Ni2TiTe3 (space group P2_1/m) was studied in r²SCAN+rVV10, where its density equals 6.72 g/cm³, its cohesive energy equals 4.22 eV/atom and its states at Fermi level equals 0.647 per eV per atom.
K2O (potassium monoxide) (space group P4_2/mnm) was studied in r2SCAN, where its density equals 2.03 g/cm³, its energy above competing phases equals 73 meV/atom and its cohesive energy equals 2.61 eV/atom. In the lab, K2O (Fm-3m) shows a cohesive energy of 791 kJ/mol (atomization energy of the solid, per formula unit). In the lab, K2O (cubic, Fm-3m) shows a density of 2.32 g/cm³ (298 K).
Er2LuC2 (space group P-3m1) was studied in r2SCAN, where its density equals 9.30 g/cm³, its energy above competing phases equals 63 meV/atom and its states at Fermi level equals 0.51 per eV per atom.
Ba5TbTe3 (space group Cm) was studied in r2SCAN, where its density equals 4.57 g/cm³ and its energy above competing phases equals 193 meV/atom.
Within r2SCAN, Sr5As2S2 (space group P-4m2) is found to have a density of 3.89 g/cm³, an energy above competing phases of 69 meV/atom and a cohesive energy of 4.07 eV/atom.
W3In (space group P4/nmm) was studied in r2SCAN, where its density equals 15.77 g/cm³, its energy above competing phases equals 241 meV/atom, its cohesive energy equals 6.33 eV/atom and its states at Fermi level equals 0.53 per eV per atom.
Within r²SCAN+rVV10, Sc2S5 (space group P-1) is found to have a density of 2.59 g/cm³, an energy above competing phases of 79 meV/atom and a cohesive energy of 4.90 eV/atom.
NaWSi2 (space group P2_1/m) was studied in r2SCAN, where its density equals 5.45 g/cm³, its energy above competing phases equals 51 meV/atom, its cohesive energy equals 4.78 eV/atom and its states at Fermi level equals 0.24 per eV per atom.